Computed values

At the r²SCAN level, a Ga atom (neighbours O at 1.82, 1.82 and 1.91 Å; H at 1.58 Å; nearest metal Zn at 2.96 Å; 1.58 Å from the defect) at an O vacancy holding one H (charge +1; as H on metal; the missing O was bonded to 1 In, 2 Ga and 1 Zn; nearest metals Ga at 1.9 Å, Ga at 2.2 Å, In at 2.3 Å, Zn at 2.5 Å and Ga at 3.0 Å) in amorphous InGaZnO4 with a low mass density of 4.75 g cm⁻³ (remark: not checked against measurements; a learned potential made the glass; without the cell's charged background, about 0.2 eV higher per unit of positive charge; with the core hole its sign may differ) shows an initial-state Ga 1s core-level binding energy shift relative to the Ga average in the defect-free film of 0.32 eV and an initial-state Ga 1s core-level shift (CLS) from the same atom's binding energy in the pristine structure of 0.26 eV.